crystal & space group & case & theory & remark & largest local magnetic moment on any atom [Bohr magnetons] & lowest signed atom-resolved magnetic moment (positive along the largest moment) [Bohr magnetons] & net total of the atom-resolved magnetic moments (3-atom cell) [Bohr magnetons] \\
\hline
hexagonal osmium (Os) & P6$_3$/mmc, no. 194 & isolated [2$\bar{1}$$\bar{1}$0] nanowire with a diameter of 0.44 nm, made, 3 atoms per repeat & DFT (r2SCAN) & magnetic here, unlike the bulk, perhaps spuriously; another spin state competes & 0.73 & 0.64 & 2.01 \\